Simulation summary

r²SCAN, against HSE06's band edges predicts that an Ag atom occupying a Mg lattice site in magnesium orthovanadate [#64] has a donor level below the CBM of 3.62 eV, an acceptor level position above E_v of 2.38 eV, a deepest defect level measured from the nearest band edge of 2.38 eV, a photon energy ħω_max at the maximum of the defect emission band of 1.80 eV and a defect capture barrier E_b (classical) of 1.04 eV.

r²SCAN, against HSE06's band edges predicts that Cl at an interstitial site in tin disulfide [#227] has a donor level below the CBM of 0.43 eV, an acceptor level position above E_v of 1.64 eV and a deepest defect level measured from the nearest band edge of 0.66 eV.

r²SCAN, against HSE06's band edges predicts that an Ag atom occupying a Mg lattice site in Sn₂BeMgP₄ [#82] has a donor level below the CBM of 1.66 eV, an acceptor level position above E_v of 0.60 eV, a deepest defect level measured from the nearest band edge of 0.60 eV, a photon energy ħω_max at the maximum of the defect emission band of 1.13 eV and a defect capture barrier E_b (classical) of 2.31 eV.

r²SCAN+rVV10, against HSE06's band edges predicts that a Ge atom occupying a S lattice site in ordered Hg₀.₂₅Cd₀.₇₅S [#215] has a donor level below the CBM of 0.57 eV, an acceptor level position above E_v of 1.38 eV, a deepest defect level measured from the nearest band edge of 0.74 eV, a photon energy ħω_max at the maximum of the defect emission band of 0.00 eV and a defect capture barrier E_b (classical) of 0.01 eV.

r²SCAN, against HSE06's band edges predicts that interstitial As in AgAsS [#62] has a donor level below the CBM of 0.48 eV, an acceptor level position above E_v of 0.45 eV and a deepest defect level measured from the nearest band edge of 0.15 eV.

r²SCAN+rVV10, against HSE06's band edges gives Mg at an interstitial site in Cu₂SiTe₃ [#9] a donor level below the CBM of 0.24 eV and a deepest defect level measured from the nearest band edge of 0.39 eV.

a hydrogen-like model (on r²SCAN+rVV10's band mass) gives a Sb atom occupying a Si lattice site in SnCd₂SiAs₄ [#82] (remark: a hydrogen-like estimate) a donor level below the CBM of 0.00 eV and a deepest defect level measured from the nearest band edge of 0.00 eV.

r²SCAN, against HSE06's band edges predicts that Ti vacancy in Pb4Zr3TiO12 [I4mm] has a donor level below the CBM of 2.62 eV, an acceptor level position above E_v of 0.87 eV and a deepest defect level measured from the nearest band edge of 0.87 eV.

a hydrogen-like model (on r²SCAN's band mass) gives Li at an interstitial site in 14H-silicon carbide (remark: a hydrogen-like estimate) a donor level below the CBM of 0.07 eV and a deepest defect level measured from the nearest band edge of 0.07 eV.

r²SCAN+rVV10, against HSE06's band edges gives Zn at an interstitial site in GaCdSbTe [#160] a donor level below the CBM of 0.09 eV and a deepest defect level measured from the nearest band edge of 0.09 eV.

r²SCAN, against HSE06's band edges predicts that interstitial Ni in Ga2SiSe [I-42d] has a donor level below the CBM of 1.15 eV, an acceptor level position above E_v of 1.73 eV and a deepest defect level measured from the nearest band edge of 0.61 eV.

r²SCAN, against HSE06's band edges predicts that Cu at an interstitial site in Al₂Si₂O₇ [#15] has a donor level below the CBM of 1.88 eV, an acceptor level position above E_v of 5.31 eV and a deepest defect level measured from the nearest band edge of 1.88 eV.

a hydrogen-like model (on r²SCAN's band mass) predicts that Na at an interstitial site in stannite CZTS (remark: a hydrogen-like estimate) has a donor level below the CBM of 0.02 eV and a deepest defect level measured from the nearest band edge of 0.02 eV.

r²SCAN, against HSE06's band edges gives Co on Sn's site in Ti7Sn3O20 [Cmmm] a donor level below the CBM of 2.64 eV, an acceptor level position above E_v of 1.11 eV and a deepest defect level measured from the nearest band edge of 1.49 eV.

r²SCAN, against HSE06's band edges predicts that a Pt atom occupying a Sn lattice site in SnCa₇N₆ [#72] has a donor level below the CBM of 1.17 eV, an acceptor level position above E_v of 1.38 eV and a deepest defect level measured from the nearest band edge of 0.92 eV.

r²SCAN, against HSE06's band edges predicts that an Au atom occupying a Hg lattice site in ordered Hg₀.₂Cd₀.₈S [#160] has a donor level below the CBM of 1.14 eV, an acceptor level position above E_v of 0.86 eV and a deepest defect level measured from the nearest band edge of 0.65 eV.

a hydrogen-like model (on r²SCAN+rVV10's band mass) gives Cl at an interstitial site in CdHg₂Te₂S [#36] (remark: a hydrogen-like estimate) a donor level below the CBM of 0.00 eV and a deepest defect level measured from the nearest band edge of 0.00 eV.

a hydrogen-like model (on r²SCAN+rVV10's band mass) predicts that interstitial Li in Ag2HgGeTe2S2 [C2] (remark: a hydrogen-like estimate) has a donor level below the CBM of 0.01 eV and a deepest defect level measured from the nearest band edge of 0.01 eV.

a hydrogen-like model (on r²SCAN's band mass) gives Cu at an interstitial site in Cd₂OSe [#122] (remark: a hydrogen-like estimate) a donor level below the CBM of 0.01 eV.

r²SCAN, against HSE06's band edges predicts that Cl at an interstitial site in Ti₈SrBa₇O₂₄ [#107] has a donor level below the CBM of 1.69 eV, an acceptor level position above E_v of 1.62 eV and a deepest defect level measured from the nearest band edge of 1.62 eV.

r²SCAN+rVV10, against HSE06's band edges gives a Be atom occupying an In lattice site in defect chalcopyrite In₂HgTe₄ a donor level below the CBM of 1.19 eV, an acceptor level position above E_v of 0.12 eV and a deepest defect level measured from the nearest band edge of 0.12 eV.

r²SCAN, against HSE06's band edges predicts that a Sb atom occupying a Se lattice site in wurtzite zinc selenide has a donor level below the CBM of 2.07 eV, an acceptor level position above E_v of 0.98 eV and a deepest defect level measured from the nearest band edge of 0.98 eV.

r²SCAN, against HSE06's band edges predicts that a Cr atom occupying a Si lattice site in ZnCdSi₂P₄ [#82] has a donor level below the CBM of 1.90 eV, an acceptor level position above E_v of 1.28 eV, a deepest defect level measured from the nearest band edge of 0.85 eV, a photon energy ħω_max at the maximum of the defect emission band of 1.05 eV and a defect capture barrier E_b (classical) of 1.22 eV.

a hydrogen-like model (on r²SCAN+rVV10's band mass) predicts that Al at an interstitial site in Si₂Se [#63] (remark: a hydrogen-like estimate) has a donor level below the CBM of 0.06 eV and a deepest defect level measured from the nearest band edge of 0.06 eV.

a hydrogen-like model (on r²SCAN's band mass) predicts that a Mo atom occupying a Cu lattice site in GaIn₂Cu₃Se₆ [#5] (remark: a hydrogen-like estimate) has a donor level below the CBM of 0.01 eV.

r²SCAN, against HSE06's band edges gives a Ru atom occupying a Ta lattice site in Ta₃O₆N [#8] a donor level below the CBM of 2.35 eV, an acceptor level position above E_v of 1.88 eV and a deepest defect level measured from the nearest band edge of 1.44 eV.

r²SCAN, against HSE06's band edges predicts that Bi on Se's site in MgZn3Se4 [I-42m] has a donor level below the CBM of 2.01 eV, an acceptor level position above E_v of 1.54 eV and a deepest defect level measured from the nearest band edge of 1.13 eV.

r²SCAN, against HSE06's band edges gives Ni at an interstitial site in HgCu₂GeSe₂S₂ [#5] a donor level below the CBM of 0.20 eV and a deepest defect level measured from the nearest band edge of 0.20 eV.

r²SCAN, against HSE06's band edges gives H at an interstitial site in Ta₂SnO₆ [#15] a donor level below the CBM of 0.71 eV, an acceptor level position above E_v of 2.32 eV, a deepest defect level measured from the nearest band edge of 0.71 eV and an E_f(H_i⁺) at the VBM referenced to H₂(g) of -0.35 eV.

r²SCAN, against HSE06's band edges gives Br at an interstitial site in Al₂SiTe [#122] a donor level below the CBM of 0.33 eV, an acceptor level position above E_v of 1.27 eV and a deepest defect level measured from the nearest band edge of 0.33 eV.

r²SCAN, against HSE06's band edges predicts that an As atom occupying a Ga lattice site in Ga₆Sr₅O₁₄ [#14] has a donor level below the CBM of 1.78 eV and a deepest defect level measured from the nearest band edge of 1.78 eV.

a hydrogen-like model (on r²SCAN's band mass) gives Cl at an interstitial site in Ca₆Si₂O [#14] (remark: a hydrogen-like estimate) a donor level below the CBM of 0.01 eV and a deepest defect level measured from the nearest band edge of 0.01 eV.